DFT results

Task: estimate the r²SCAN result for Ga3 V2 [P4/m].
Answer: plasma frequency 2.80 eV, rms Fermi velocity 3.07 ×10⁵ m/s, resistivity times mean free path 20.9 ×10⁻¹⁶ Ω m², lowest plasma frequency 2.41 eV, highest plasma frequency 3.44 eV and resistivity times mean free path along best axis 14.5 ×10⁻¹⁶ Ω m²

Q: What does r²SCAN give for Ge2 Lu1 [Cmcm]?
A: The resistivity times mean free path along worst axis is 23.6 ×10⁻¹⁶ Ω m².

Q: What does r²SCAN+rVV10 give for C<sub>14</sub>H<sub>11</sub>ClN<sub>4</sub>O<sub>2</sub>S [P-1]?
A: The mean Bader basin volume (C) is 10.1 Å³, the mean Bader basin volume (H) is 5.5 Å³, the mean Bader basin volume (O) is 17.4 Å³, the mean Bader basin volume (N) is 15.1 Å³, the mean Bader basin volume (S) is 5.8 Å³ and the mean Bader basin volume (Cl) is 29.6 Å³.

Task: estimate the r²SCAN result for Sn9 Sr1 Y2 [P4/mmm].
Answer: energy of formation -0.40 eV/atom

Q: What does r²SCAN give for Zr5Al [P-62m]?
A: The energy of formation is -0.14 eV/atom.

Task: estimate the r²SCAN+rVV10 result for Sn2Sb2Te5 [P-3m1].
Answer: energy of formation -0.18 eV/atom

Q: What does r²SCAN give for Pr1 Pt1 Si1 [I4<sub>1</sub>md]?
A: The energy of formation is -1.22 eV/atom.

Task: estimate the r²SCAN result for Ge1 Pd3 Se1 [Pmc2<sub>1</sub>].
Answer: interband ε2 (3 eV) 11 and interband ε2 (5 eV) 5.8